Q: What does DFT (PBEsol) give for the In solute atom at the (111) surface of Rh (rhodium) (Fm-3m, no. 225) (unreconstructed, with the B step (close-packed, with a triangular microfacet), on the vicinal (332) surface with terraces 12.3 Å wide, one In per 8.0 Å of step, with In as an adatom on the terrace, in an hcp hollow) (remark: converged only to about 0.04 eV)?
A: The change in the work function from the clean surface's is -0.34 eV.

Task: estimate the r2SCAN+rVV10 result for Bi_5 on clean InP(110) (lowest heaped or upright form).
Answer: shortest Bi-Bi distance within the cluster 3.00 Å, shortest distance to a surface P atom 2.59 Å, net Bader charge on the cluster 0.41 e, net Hirshfeld spin moment on the cluster 0.8 μB and adhesion energy against the free cluster frozen in this shape (positive if bound) 5.79 eV

Q: What does PBEsol on HSE06 geometries give for Ti_Si–Si_C in 4H-silicon carbide (4H polytype, charge -1, spin 1/2, on the quasi-cubic site of C and the quasi-cubic site of Si, about Cs symmetry, nucleus: Si with 4 C at 1.83 to 1.95 Å and 1 Ti at 2.64 Å, 2.64 Å from the atom with the most spin, mean of 2 alike)?
A: The net spin on the atom (in its Voronoi cell) is 0.039 electrons.

Task: estimate the HSE06 on r2SCAN geometries result for an O atom (bonded to 3 In and 1 Zn; 3.89 Å from the defect) at an O vacancy with one H 2.9 Å away (charge -1; as H on metal; the missing O was bonded to 2 In, 1 Ga and 1 Zn; the metals nearest to the vacant site are Ga at 1.6 Å, In at 1.9 Å, Zn at 2.3 Å, In at 2.3 Å and Zn at 3.0 Å) in a-In–Ga–Zn–O with cation ratio In:Ga:Zn = 2:1:1 (remark: such values missed their lab check; a learned potential made the glass; it may ionize in a larger cell; metals trap two of the electrons, and in HSE06 such forms are almost never as stable as charge +1).
Answer: quadrupole coupling C_Q of ¹⁷O -1.61 MHz

Q: What does HSE06-D3(BJ)//r2SCAN+rVV10 give for the reaction Zr(OH)* + 3 F* → Zr vacancy + ZrF3(OH)(g) at a top Zr atom (originally bonded to 6 F; already out on the surface, 6.4 Å from its lattice site) on F-terminated m-ZrO2(-111) (18.0 F nm⁻²) (in a rebuilt form of the surface, 1.33 nm² cell) (remark: not checked against measurements; includes a rearrangement of the surface; the surface has many rebuilt forms, and lower ones may exist; the surface is metastable, as it has a lower form)?
A: The desorption energy of the etch product is 2.48 eV.

Q: What does DFT (PBEsol) give for F diffusion along the Σ5 (310)[001] symmetric tilt grain boundary in bcc W (remark: the same calculation in r2SCAN missed its lab check)?
A: The migration barrier of the interstitial F (along [001]) is 0.61 eV and the migration barrier of the interstitial F (along [1-30]) is 1.39 eV.

Task: estimate the r2SCAN+rVV10//rev-vdW-DF2 result for HfHF(ads) → HfH(ads) + F(ads) on HfN(100) with mixed Hf/N termination (remark: the same calculation in rev-vdW-DF2 missed its lab check).
Answer: activation barrier from the adsorbed reactant 1.58 eV

Q: What does DFT (r2SCAN) give for an O atom (bonded to 4 In; 3.61 Å from the defect) at interstitial H (charge +1; as a hydroxyl; nearest metals Ga at 2.4 Å, Ga at 2.4 Å, Ga at 2.4 Å, In at 2.8 Å and In at 2.9 Å) in amorphous In-Ga mixed oxide with a molar In-to-Ga ratio of 2:1 (remark: such values missed their lab check; a learned potential made the glass; the sign means little, as η is near 1)?
A: The quadrupole coupling C_Q of ¹⁷O is 2.07 MHz and the field-gradient asymmetry η is 0.96.

Q: What does DD-PBE0 give for O-site N in amorphous Ga-Zn mixed oxide ([Ga]:[Zn] = 1:1) (mean over sites) (remark: a learned potential made the glass; not checked against measurements, and a related check on crystals missed)?
A: The reaction energy of filling the O vacancy (negative if favourable) (from ½N2, charge 0 when empty and -1 when filled, Fermi level at the conduction band minimum) is -1.01 eV and the reaction energy of filling the O vacancy (negative if favourable) (from ½N2, charge +2 when empty and -1 when filled, Fermi level at the conduction band minimum) is -3.30 eV.

Task: estimate the r2SCAN ΔSCF result for the O atom (of those within 4 Å) whose 1s level changes most at an O vacancy holding two H (charge 0) in a-In–Ga–Zn–O with cation ratio In:Ga:Zn = 10:1:1 (remark: not checked against measurements; a learned potential made the glass; some sites include a lasting rearrangement of the glass).
Answer: core-level O 1s binding-energy shift (relative to its element's mean in the defect-free film, mean over 7 sites) -0.04 eV, core-level O 1s binding-energy shift (relative to its element's mean in the defect-free film, lowest of 7 sites) -0.70 eV, core-level O 1s binding-energy shift (relative to its element's mean in the defect-free film, highest of 7 sites) 0.37 eV and scatter (1σ) of the core-level O 1s binding-energy shift (over 7 sites) 0.36 eV

Task: estimate the DFT (r2SCAN) result for oxygen vacancy near the HfO2/Ge(001) interface (2.4 Å into the amorphous HfO2 from interface 1, the upper (001) face of Ge against HfO2, total charge +1, reaction: H in the O vacancy → the vacancy + H on a nearby anion) (remark: one path at one site in one model; more than one step, with one saddle converged; only H's modes are counted; not checked against measurements).
Answer: zero-point correction to the forward barrier (with hydrogen) -0.071 eV, zero-point correction to the forward barrier (with deuterium) -0.050 eV, zero-point correction to the reverse barrier (with hydrogen) -0.171 eV, zero-point correction to the reverse barrier (with deuterium) -0.121 eV, zero-point correction to the reaction energy (with hydrogen) 0.099 eV and zero-point correction to the reaction energy (with deuterium) 0.070 eV

Task: estimate the hybrid DFT (HSE06) result for near-interfacial nitrogen vacancy in the Si3N4/GaN(1-100) system (1.3 Å into the amorphous Si3N4 from interface 2, at a site bonded to 3 Si, Fermi level at the VBM of GaN, against N2 molecules) (remark: one site in one model; the defect moves or rebonds away from this site; not converged with the cell's size; not checked against measurements).
Answer: formation energy (charge +3) -4.53 eV and formation energy (charge +2) -2.57 eV

Q: What does harmonic transition-state theory on optB88-vdW//rev-vdW-DF2 give for the reaction Pt(cod)* → Pt(cyclo[CH2CH2CHCHCH2CHCHCH])* + H* on Pt(111) (cod: 1,5-cyclooctadiene) (remark: the same calculation in rev-vdW-DF2 missed its lab check on barriers)?
A: The log10 of the forward rate constant in s⁻¹ (200 °C) is 2.5, the log10 of the forward rate constant in s⁻¹ (300 °C) is 4.3, the log10 of the forward rate constant in s⁻¹ (400 °C) is 5.6 and the log10 of the backward rate constant in s⁻¹ (300 °C, per site at unit coverages) is 7.2.

Q: What does DFT (r2SCAN) give for an In atom (bonded to 6 O; 2.80 Å from the defect) at interstitial H (charge +1; as a hydroxyl; nearest metals Zn at 2.4 Å, Zn at 2.4 Å, Zn at 2.5 Å, In at 2.8 Å and Ga at 2.8 Å) in a-In–Ga–Zn–O with cation ratio In:Ga:Zn = 1:3:6 (remark: such values missed their lab check, which had only other elements; a learned potential made the glass; includes a lasting rearrangement of the glass)?
A: The quadrupole coupling C_Q of ¹¹⁵In is -78 MHz and the field-gradient asymmetry η is 0.88.

Q: What does RPBE on rescaled r2SCAN geometries give for an extra F atom in amorphous W2C (mean over cells, without zero-point energy) (remark: not checked against measurements; the glass itself settled at a site, which makes this unsure; a most stable site has a host atom moved to another place, and a lower one may have been missed; the search's rougher settings may have chosen the wrong site or path; the chain of hops may not join up in DFT; an unconverged hop may be higher; for H in metallic glasses such barriers are mostly above the measured ones; a learned potential made the glass)?
A: The activation energy of diffusion is 2.69 eV.

Q: What does LDA + Kubo-Greenwood on PBEsol geometries give for randomly placed Ta atoms on Ru sites in Ru (P63/mmc) (6.2 per 100 lattice sites, atoms at rest, averaged over directions)?
A: The residual resistivity is 17.9 μΩ cm and the residual resistivity per defect concentration is 2.9 μΩ cm per % of sites.

Q: What does DFT (r2SCAN) give for GaAs (F-43m) with B on 1.56% of the Ga sites (3.4×10²⁰ cm⁻³) (periodic array of neutral dopants, at the undoped r2SCAN lattice, site symmetry -43m) (remark: not checked against measurements)?
A: The mean nearest-neighbor distance of B is 2.180 Å, the displacement of B from the lattice site is 0.00 Å and the mean nearest-neighbor distance of the replaced atom in the undoped host is 2.454 Å.

Q: What does PBEsol on HSE06 geometries give for Mg_Ga–Mg_Ga in β-gallium oxide (charge +1, spin 3/2, on the Ga site with 6 O at a mean 2.00 Å and the Ga site with 6 O at a mean 2.00 Å, about C1 symmetry, nucleus: O with 2 Ga at 1.91 to 2.10 Å and 1 Mg at 2.14 Å, 3.15 Å from the atom with the most spin)?
A: The isotropic ¹⁷O hyperfine coupling a is -7.70 MHz, the axial ¹⁷O hyperfine coupling b (A∥ = a + 2b) is -27.5 MHz, the quadrupole coupling eQVzz/h of ¹⁷O is -7.15 MHz and the net spin on the atom (in its Voronoi cell) is 0.568 electrons.

Task: estimate the B3LYP-D4/C-PCM result for the second transition state in the aqueous oxidation of the Ge-Si bond of Ge(SiH3)3-SiH3 (a cluster model of SiGe) by H2O2 with F⁻ (3 further explicit waters, etchant at 1 mol/L, its parts already together, multistep oxidation; at this point: Ge-O forms, Si-O forms, Ge-Si breaks and O-O breaks).
Answer: Ge-Si distance (bond to the leaving group) 3.286 Å, magnitude of the imaginary frequency 493 cm-1, Ge-O distance (forming bond) 2.686 Å and angle between the forming bond and the bond to the leaving group 72 degrees

Task: estimate the DFT (PBEsol) result for the band of the O-H stretch of hydrogen-bonded OH bonded to two Al (the higher in wavenumber of 2 such; one mode per cell) at the reacting site before the step O-H* + O-HfCl3* → (O)2HfCl2* + HCl (earlier: HfCl4 binds at O-H and loses Cl as HCl) on hydroxylated α-Al2O3(0001), with 15.3 bridging OH per nm² (1.4 nm² cell) (remark: not checked against measurements; rough, from few k-points).
Answer: infrared intensity (per cell, summed over both in-plane directions) 260 km/mol

Task: estimate the r2SCAN+rVV10 result for monoclinic (P21/c) ZrO2 with La on 3.12% of the cation sites and V on 3.12% of the cation sites (stress-free, one quasi-random Zr30LaVO64 cell).
Answer: monoclinic angle 98.9 degrees and volume per cation site 35.51 Å³

Q: What does DFT (r2SCAN) give for an added Ta atom in a-Ni50Ta50 (relaxed from the largest voids, mean over sites) (remark: a learned potential made the glass)?
A: The Bader charge of Ta (at the easiest hop's saddle) is 0.67 e, the Bader volume of Ta (at the easiest hop's saddle) is 15.7 Å³, the magnetic moment of Ta (at the easiest hop's saddle) is 0 μB and the distance from Ta to its nearest atom (at the easiest hop's saddle) is 2.43 Å.

Q: What does rev-vdW-DF2 give for the CHCCHCHCC* → CCHCHCC* + CH* step on Al-terminated D0₂₃ ZrAl3(110) (remark: not checked against measurements)?
A: The reaction energy (each species adsorbed separately) is 0.16 eV.

Q: What does DFT (r2SCAN) give for interstitial O near the Al2SiO5/GaN(0001) interface (0.4 Å into the amorphous Al2SiO5 from interface 2, the N face, (000-1), of GaN against Al2SiO5, bonded to 1 H + 1 N at charge 0, bonded to 2 Al at charge -2) (remark: one site in one model; shallow levels aren't counted; includes a wider rearrangement of the stack; the defect moves or rebonds away from this site)?
A: The stable charge with the Fermi level at the VBM of GaN is 0.00 e and the stable charge with the Fermi level at the CBM of GaN is -2 e.

Q: What does r2SCAN ΔSCF on r2SCAN+rVV10 geometries give for a surface Hf atom (bonded to 7 O, and to F of the adsorbate; 2.4 Å below the adsorbate-free surface's top heavy atom) beside reacted F2 (split into 2 × F (on Hf)) on (-111)-oriented monoclinic HfO2 with a hydroxylated surface holding 2.3 terminal OH, 2.3 bridged OH and 2.3 H2O per square nanometre (coverage 0.76 per nm²) (remark: its lab check passed, but had no case like this; other products may be lower; less sure for a transition metal in a compound)?
A: The core-level Hf 4f7/2 binding-energy shift (relative to the substrate's own line) is 0.29 eV, the initial-state part of the Hf 4f7/2 shift (relative to the substrate's own line) is 0.18 eV and the final-state (screening) part of the Hf 4f7/2 shift (relative to the substrate's own line) is 0.11 eV.

Q: What does rev-vdW-DF2 give for the elementary step Al(C2H5)3Cl* + * → Al(C2H5)2Cl* + C2H5* on Al-terminated Ni2Al3(10-11)?
A: The Al-C distance in the transition state (breaking bond) is 3.24 Å, the magnitude of the transition state's imaginary frequency (rigid slab) is 62 cm-1, the net Bader charge on the adsorbate in the transition state is -0.99 e and the zero-point correction to the forward barrier is -0.02 eV.

Q: What does PW6B95-D3(BJ)//ωB97X-D3(BJ) give for the exchange reaction NbBr5(g) + SiH2Cl2(g) → NbHBr4(g) + SiHBrCl2(g) (remark: not checked against measurements)?
A: The activation enthalpy at 298 K (from separated reactants, singlet path) is 50.5 kJ/mol.

Q: What does rev-vdW-DF2 give for an ordered monolayer of the alkyne C8H6 (R-C≡CH → RCC* + ½ H2, R = phenyl) on unmodified gold (111) (remark: this kind of calculation missed its lab check; without the herringbone reconstruction)?
A: The packing density with the lowest energy per molecule (out of 3.43, 3.92 and 4.58) is 4.58 molecules/nm².

Q: What does DFT (r2SCAN) give for La migration by the vacancy mechanism in TiSi2 (Cmcm) (on Si's site, paired with a vacancy of Si, axes a < c < b) (remark: this method missed its lab check)?
A: The activation energy of diffusion at a fixed vacancy concentration is -0.24 eV.

Task: estimate the DFT (r2SCAN) result for a Ga atom (neighbours O at 1.83, 1.84, 1.87 and 1.89 Å; nearest metal Zn at 3.08 Å; 1.97 Å from the defect) at an O vacancy (charge +2; the missing O was bonded to 1 Ga and 2 Zn; nearest metals Zn at 2.0 Å, Ga at 2.0 Å, Zn at 2.2 Å, Ga at 3.2 Å and Zn at 3.2 Å) in amorphous Ga-Zn oxide (Ga:Zn = 1:2) (remark: such values missed their lab check; a learned potential made the glass; includes a lasting rearrangement of the glass).
Answer: quadrupole coupling C_Q of ⁷¹Ga -13.4 MHz and field-gradient asymmetry η 0.79

Task: estimate the harmonic transition-state theory on r2SCAN+rVV10//rev-vdW-DF2 result for the reaction Si2H6* + F* → SiH3SiH2* + HF* on Mo(321) precovered with 10.8 F per nm² (1.11 nm² cell) (remark: the same calculation in rev-vdW-DF2 missed its lab check on clean surfaces' barriers; an adsorbate has partly split; an adsorbed state may be short-lived; it may split as it lands; the barrier may be far too high, as the path may not begin at the reactant's lowest pose).
Answer: log10 of the forward rate constant in s⁻¹ (200 °C, per site at unit coverages) -12.1, log10 of the forward rate constant in s⁻¹ (300 °C, per site at unit coverages) -7.2 and log10 of the forward rate constant in s⁻¹ (400 °C, per site at unit coverages) -3.8

Task: estimate the PBE0-D3(BJ)/SMD//B3LYP-D4 result for aqueous-phase B–O bond breaking in the BF2-OSi(OH)3 borosilicate-glass cluster model by anionic OH⁻ with N(CH3)4⁺ (3 further explicit waters, etchant at 1 mol/L, its parts already together, associative path) (remark: this method missed its lab check).
Answer: Gibbs energy of the reactant complex relative to the separated reactants (25 °C) -30.4 kJ/mol, Gibbs energy of the first intermediate relative to the separated reactants (adduct, 25 °C) -113.6 kJ/mol, Gibbs energy of the second transition state relative to the separated reactants (3 H transfers, 25 °C) -24.9 kJ/mol, Gibbs energy of the second intermediate relative to the separated reactants (adduct, 25 °C) -23.8 kJ/mol, Gibbs energy of the third transition state relative to the separated reactants (B-O breaks, 25 °C) -21.0 kJ/mol and Gibbs energy of the product complex relative to the separated reactants (25 °C) -112.1 kJ/mol